{"compound": "molybdenum trioxide (MoO3)", "space_group": "Pnma", "method": "r²SCAN", "energy spacing of the two uppermost valence bands [eV]": 0.00}
{"compound": "silver copper sulfide Ag3CuS2", "space_group": "R-3m", "method": "r2SCAN+rVV10", "energy spacing of the two uppermost valence bands [eV]": 0.00}
{"compound": "cesium strontium tin oxide Cs2SrSnO4", "space_group": "I-4", "method": "r²SCAN", "energy spacing of the two uppermost valence bands [eV]": 0.00}
{"compound": "Cs3AcSb2O6", "space_group": "P-3m1", "method": "r2SCAN+rVV10", "energy spacing of the two uppermost valence bands [eV]": 0.26}
{"compound": "Tl3SbSe3", "space_group": "P2_13", "method": "r2SCAN+rVV10", "energy spacing of the two uppermost valence bands [eV]": 0.00}
{"compound": "lead holmium copper selenide PbHoCuSe3", "space_group": "Pnma", "method": "r²SCAN", "energy spacing of the two uppermost valence bands [eV]": 0.00}
{"compound": "TeSO4", "space_group": "C2/c", "method": "r2SCAN+rVV10", "energy spacing of the two uppermost valence bands [eV]": 0.61}
{"compound": "tungsten trioxide (WO3)", "space_group": "P6_3cm", "method": "r²SCAN", "energy spacing of the two uppermost valence bands [eV]": 0.00}
{"compound": "HgIn2Se4", "space_group": "I-4", "method": "r2SCAN+rVV10", "energy spacing of the two uppermost valence bands [eV]": 0.00}
{"compound": "potassium lanthanum zirconium sulfide K3La3ZrS8", "space_group": "R-3m", "method": "r2SCAN+rVV10", "energy spacing of the two uppermost valence bands [eV]": 0.00}
{"compound": "RbAgZrSe2S", "space_group": "P2_1/m", "method": "r2SCAN+rVV10", "energy spacing of the two uppermost valence bands [eV]": 0.53}
{"compound": "rubidium copper oxide RbCuO2", "space_group": "Cmcm", "method": "r²SCAN", "energy spacing of the two uppermost valence bands [eV]": 0.02}
{"compound": "C7H6ClN5", "space_group": "P2_1/c", "method": "r2SCAN+rVV10", "energy spacing of the two uppermost valence bands [eV]": 0.00}
{"compound": "indium gallium selenide InGaSe3", "space_group": "P6_1", "method": "r2SCAN+rVV10", "energy spacing of the two uppermost valence bands [eV]": 0.00}
{"compound": "barium bismuth gold telluride BaBiAuTe3", "space_group": "P2_1/m", "method": "r2SCAN+rVV10", "energy spacing of the two uppermost valence bands [eV]": 0.51}
{"compound": "C18H30O2", "space_group": "P-1", "method": "r2SCAN+rVV10", "energy spacing of the two uppermost valence bands [eV]": 1.33}
{"compound": "Ca2LaSbO6", "space_group": "R-3", "method": "r²SCAN", "energy spacing of the two uppermost valence bands [eV]": 0.06}
{"compound": "C12H12F12", "space_group": "P-1", "method": "r2SCAN+rVV10", "energy spacing of the two uppermost valence bands [eV]": 0.09}
{"compound": "Y4Ti3GeO14", "space_group": "R-3m", "method": "r²SCAN", "energy spacing of the two uppermost valence bands [eV]": 0.13}
{"compound": "potassium lanthanum copper sulfide K2La4Cu4S9", "space_group": "C2/m", "method": "r²SCAN", "energy spacing of the two uppermost valence bands [eV]": 0.00}
{"compound": "Fr2MgFe(CN)6", "space_group": "Fm-3m", "method": "r²SCAN", "energy spacing of the two uppermost valence bands [eV]": 0.00}
{"compound": "strontium lead tin bromide SrPbSn2Br8", "space_group": "P2/m", "method": "r2SCAN+rVV10", "energy spacing of the two uppermost valence bands [eV]": 0.30}
{"compound": "C4H5N3", "space_group": "C2/c", "method": "r2SCAN+rVV10", "energy spacing of the two uppermost valence bands [eV]": 0.12}
{"compound": "FrNaF2", "space_group": "P4/nmm", "method": "r²SCAN", "energy spacing of the two uppermost valence bands [eV]": 0.00}
{"compound": "CdGeAsP", "space_group": "I2_12_12_1", "method": "r²SCAN", "energy spacing of the two uppermost valence bands [eV]": 0.10}
{"compound": "sodium lead tin fluoride Na2PbSnF6", "space_group": "R3", "method": "r²SCAN", "energy spacing of the two uppermost valence bands [eV]": 1.05}
{"compound": "potassium thallium zirconium telluride KTlZrTe3", "space_group": "P2_1/m", "method": "r2SCAN+rVV10", "energy spacing of the two uppermost valence bands [eV]": 0.29}
{"compound": "francium gold chloride Fr2AuCl5", "space_group": "I4mm", "method": "r2SCAN+rVV10", "energy spacing of the two uppermost valence bands [eV]": 0.23}
{"compound": "thallium indium oxide TlInO3", "space_group": "R-3", "method": "r²SCAN", "energy spacing of the two uppermost valence bands [eV]": 0.00}
{"compound": "Fr3KH4", "space_group": "Cmmm", "method": "r2SCAN+rVV10", "energy spacing of the two uppermost valence bands [eV]": 0.17}
{"compound": "schaurteite (Ca3Ge(SO4)2(OH)6·3H2O)", "method": "r²SCAN", "energy spacing of the two uppermost valence bands [eV]": 0.00}
{"compound": "cesium sodium thorium oxide CsNaThO3", "space_group": "P2_1/m", "method": "r²SCAN", "energy spacing of the two uppermost valence bands [eV]": 0.08}